First-principles data

At the HSE06 level, a complex of a Sc-on-Si substitution and a Ti-on-Si substitution in 4H-CSi (4H polytype, charge 0, spin 1/2, on the quasi-cubic site of Si and the quasi-cubic site of Si, about C1 symmetry, nucleus: C with 4 Si at 1.90 to 1.93 Å, 3.19 Å from the atom with the most spin) shows a principal ¹³C hyperfine value (smallest in size) of 1.79 MHz, a principal ¹³C hyperfine value (middle in size) of 2.19 MHz, a principal ¹³C hyperfine value (largest in size) of 11.7 MHz and a core-polarization part of the isotropic ¹³C hyperfine coupling of -3.45 MHz.